With r²SCAN+rVV10, we obtain for a film of Al2O3 (0001) [R-3c] on SiO2 (101) [P41212], lattice match 2 a shortest distance across the interface of 1.64 Å and an interface dipole of -2.36 eV.

Calculations on a film of YH2 (110) [Fm-3m] on BeSe (110) [F-43m] with r²SCAN+rVV10 yield a shortest distance across the interface of 1.48 Å and an interface dipole of -2.25 eV.

With r²SCAN+rVV10, we obtain for a film of Ti2AlN (0001) [P63/mmc] on Ge (111) [Fd-3m] a shortest distance across the interface of 2.55 Å and an interface dipole of -0.000340 eV.

With r²SCAN+rVV10, we obtain for a film of MoTe2 (001) [P21/m] on AlN (11-20) [P63mc], lattice match 3 a shortest distance across the interface of 2.96 Å and an interface dipole of -0.269 eV.

With r²SCAN+rVV10, we obtain for a film of Co2FeAl (100) [Fm-3m] on LiOH (001) [P4/nmm] a shortest distance across the interface of 2.09 Å and an interface dipole of 2.48 eV.

With r²SCAN+rVV10, we obtain for a film of Ba3SnO (100) [Pm-3m] on KF (100) [Fm-3m] a shortest distance across the interface of 2.61 Å and an interface dipole of 1.31 eV.

With r²SCAN+rVV10, we obtain for a film of Au (111) [Fm-3m] on MoS2 (0001) [P63/mmc] a shortest distance across the interface of 2.87 Å and an interface dipole of 0.481 eV.

Calculations on a film of Ag (110) [Fm-3m] on Ga2O3 (100) [C2/m] with r²SCAN+rVV10 yield a shortest distance across the interface of 2.41 Å and an interface dipole of 0.0236 eV.

With r²SCAN+rVV10, we obtain for a film of Ru (10-11) [P63/mmc] on AlGaN2 (100) [Pmc21] [wurtzite (11-20)] a shortest distance across the interface of 2.05 Å and an interface dipole of 0.409 eV.

Calculations on a film of Co (10-11) [P63/mmc] on Si3N4 (10-10) [P31c] with r²SCAN+rVV10 yield a shortest distance across the interface of 1.89 Å and an interface dipole of 0.286 eV.

Calculations on a film of HfSi (001) [Pnma] on HfO2 (10-1) [P21/c], lattice match 2 with r²SCAN+rVV10 yield a shortest distance across the interface of 2.14 Å and an interface dipole of 0.921 eV.

With r²SCAN+rVV10, we obtain for a film of WC (10-10) [P-6m2] on Li3Sb (100) [Fm-3m] a shortest distance across the interface of 2.18 Å and an interface dipole of 3.26 eV.